Calculated properties

1. gaseous BH2(CF3), name: (trifluoromethyl)borane: binary-encounter-Bethe (BEB) theory on Hartree-Fock orbitals with an ωB97M-V threshold (remark: not checked against measurements) peak total electron-impact ionization cross section 6.50 Å², electron energy at the peak of the ionization cross section 108 eV
2. CsCl-type ScPd: DFT (r2SCAN) (remark: not checked against measurements) ballistic conductance per area (across the (001) plane) 0.844 ×10¹⁵ S/m², ballistic conductance per area (across the (110) plane) 0.960 ×10¹⁵ S/m², ballistic conductance per area (across the (111) plane) 1.02 ×10¹⁵ S/m², ballistic conductance per area (mean over all planes) 0.955 ×10¹⁵ S/m²
3. Al2O3/Al0.25Ga0.75N(0001) interface with a nearby oxygen vacancy, Ga-face (0001) Al0.25Ga0.75N/a-Al2O3 interface 1, site 4.8 Å into the Al2O3, bonded to 3 Al: TASK (remark: one site in one model; shallow levels aren't counted; a nearby site is lower; a lower state of another sort isn't counted; a lower structure may be missing) stable charge with the Fermi level at the VBM of Al0.25Ga0.75N 2 e, stable charge with the Fermi level at the CBM of Al0.25Ga0.75N 0.00 e
4. gaseous AsH2(NHtBu), name: (tert-butylamino)arsine: binary-encounter-Bethe (BEB) theory on Hartree-Fock orbitals with an ωB97M-V threshold (remark: not checked against measurements) total electron-impact ionization cross section at 10 eV 0.302 Å², total electron-impact ionization cross section at 12 eV 0.983 Å², total electron-impact ionization cross section at 15 eV 2.55 Å², total electron-impact ionization cross section at 20 eV 6.40 Å², total electron-impact ionization cross section at 30 eV 12.0 Å², total electron-impact ionization cross section at 50 eV 16.6 Å²
5. the transition state of the gas-phase silylation Si(CH3)3(N(CH3)2) + SiH4 → CH3N(CH3)Si(CH3)2SiH3 + CH4, singlet path: ωB97X-D3(BJ) Si-C distance (breaking bond) 2.23 Å, Si-C Mayer bond order (breaking bond) 0.50, H-Si distance (breaking bond) 2.06 Å, H-Si Mayer bond order (breaking bond) 0.32, Si-Si distance (forming bond) 2.88 Å, Si-Si Mayer bond order (forming bond) 0.42
6. tetragonal (P42/nmc) phase of HfO2 doped with Er on 12.5% of cation sites, with 3.12% of the O sites vacant for charge compensation, zero external stress, random alloy modelled by one Hf28Er4O62 SQS: r²SCAN+rVV10 (remark: not checked against measurements; the tetragonal cell is distorted, and is tetragonal only on average) mean optical permittivity 4.65
7. amorphous InGaZnO4 of low density (5.53 g/cm³), O atom (bonded to 1 In, 1 Ga and 2 Zn; 3.91 Å from the defect) at an O vacancy (charge +2; the missing O was bonded to 3 Ga and 1 Zn; nearest metals Ga at 2.1 Å, Zn at 2.3 Å, Ga at 2.4 Å, Ga at 2.4 Å and Ga at 3.1 Å): HSE06 on r²SCAN geometries (remark: such values missed their lab check; a learned potential made the glass) quadrupole coupling C_Q of ¹⁷O -2.11 MHz
8. Ru(0001)-supported Bi6 cluster, lowest-lying isomer found, unreacted with the support: r²SCAN+rVV10 (remark: this method missed its lab check; a larger cell may hold a lower, longer shape) binding energy per atom against isolated adatoms (positive if bound) -0.02 eV, energy to detach one atom as an isolated adatom -0.27 eV, binding energy per atom against free atoms (positive if bound) 4.27 eV, energy to split into adsorbed clusters of 4 and 2 atoms -0.44 eV, energy to split into adsorbed clusters of 3 and 3 atoms -0.52 eV